First-principles data

Crystal  Space group  Case  Functional  Electronic density of states near the Fermi level (within about 0.4 eV) [states/eV per atom]
Ge7C  P-43m, #215  neutral germanium vacancy (next to 1 C), 32-atom cell  PBEsol  0.280